DFT results

(100)-oriented AgAl3 surface (Pmmn, no. 59), 4.4 Å thick film by GGA-PBEsol -> calculated band gap 0.00 eV
half-Heusler TiNiGe by evGW0@r²SCAN -> calculated band gap 1.14 eV
Rb2NiSb2, (100) film, about 7 Å thick (on the ordered crystal's own axes) by HSE12 -> calculated band gap 1.51 eV
Li2BaMg2Si2 (R-3m, no. 166) by GGA-PBEsol -> calculated band gap 0.00 eV
Hf6MnVN2 (Amm2, no. 38) by DFT-LDA -> calculated band gap 0.00 eV
CsRb3Mg4P4 (I4mm, no. 107) by HSE12 -> calculated band gap 2.49 eV
PtAg3, (11-20) film, about 8 Å thick ({110} on the underlying cubic axes), with Mg for the outermost Ag by HSE -> calculated band gap 0.00 eV
(110)-oriented SrCu3Ge2 surface (C2/m, no. 12), 7.8 Å thick film by HSE -> calculated band gap 0.00 eV
ScZn2 (P63/mmc, no. 194) by GGA-PBEsol -> calculated band gap 0.00 eV
CoPSe (Pca21, no. 29) by HISS -> calculated band gap 2.13 eV
(10-10)-oriented HP-LaPdSn surface, 19.7 Å thick film by HSE -> calculated band gap 0.00 eV
CdO (P63/mmc, no. 194) by HSE -> calculated band gap 1.11 eV; vs measured: CdO (Fm-3m): optical gap = 2.3 eV
ZrSnO4 (Pmma, no. 51) by HSE -> calculated band gap 3.57 eV
BaCdPBr (R3m, no. 160) by HSE06+D3(BJ) -> calculated band gap 2.03 eV
Hg2SiTe4 (I-42m), (101) surface, 11.1 Å film by HISS -> calculated band gap 2.10 eV
Cd6ZnHg3Se2Te8 (Pm, no. 6) by HSE -> calculated band gap 0.74 eV